{"compound": "Pb4SnS3Te2", "space_group": "Imm2", "method": "r²SCAN", "remark": "doubtful: the cells may differ in a second way, such as a distortion that only some of them made, so their differences needn't come from the stated change", "average volume per atom [A^3/atom]": 29.6}
{"compound": "MgNaSb", "space_group": "P4/nmm, #129", "method": "GGA-PBEsol", "mean κ_lat (T = 300 K) [W/(m·K)]": 2.344, "lattice thermal conductivity perpendicular to the c axis at 300 K [W/(m·K)]": 2.727, "lattice thermal conductivity parallel to c (300 K) [W/(m·K)]": 1.578, "average lattice thermal conductivity of the isotopically pure crystal at 300 K [W/(m·K)]": 2.409}
{"compound": "Ti2BiLiO6", "space_group": "P4mm, #99", "method": "r²SCAN", "remark": "doubtful", "average electron effective mass [m_e]": 1.09}
{"compound": "CoPtSi", "space_group": "F-43m, #216", "method": "RPA@r2SCAN", "formation energy per atom [eV/atom]": -0.41}
{"compound": "Cd3Mg2SeTe4", "space_group": "I-4m2", "method": "r²SCAN", "ε(0)": 9.2}
{"compound": "KIBr", "space_group": "C2/m, #12", "method": "GGA-PBEsol", "average distance from Br to the nearest atom [angstrom]": 2.708, "average distance from I to the nearest atom [angstrom]": 3.131}
{"compound": "AuBaSi", "space_group": "Pmma, #51", "method": "r²SCAN", "ħω_p (directional average) [eV]": 3.662, "orientationally averaged ρλ figure of merit [10⁻¹⁶ Ω m²]": 27.14}
{"compound": "Al2Zr", "space_group": "P6/mmm, #191", "method": "r²SCAN", "unit-cell parameter a [angstrom]": 4.407, "cell length c [angstrom]": 3.199, "calculated density [g cm⁻³]": 4.481, "nearest-neighbor distance averaged over all atoms [angstrom]": 2.698, "minimum first-shell distance around Zr [angstrom]": 3.005, "longest Zr bond length in the first coordination shell [angstrom]": 3.199, "lab value": "Al2Zr (C14, MgZn2 type Laves phase, P63/mmc): density = 4.56 g/cm³ (calculated from X-ray cell)"}
{"compound": "MoSe2", "space_group": "Pa-3, #205", "method": "HSE06", "net magnetization [μB per atom]": 0.67}
{"compound": "Fe3NiCo2", "space_group": "C2/m, #12", "method": "PBEsol+SOC", "N(E) within ~0.4 eV of E_F [states/eV per atom]": 0.979, "maximum site-projected spin moment [μ_B]": 2.643, "largest single-atom μ_orb (magnitude) [μ_B]": 0.064}
{"compound": "ScCo2Sn", "space_group": "Fm-3m", "method": "OFR2", "calculated bandgap [eV]": 0.00}
{"compound": "KRb2CsH4", "space_group": "P4/mmm, #123", "system": "-1.5% biaxial strain in the (001) plane", "method": "PET-OMat-S (machine-learned potential)", "softest optical mode frequency at q = 0 (negative if unstable) [cm^-1]": 41.94}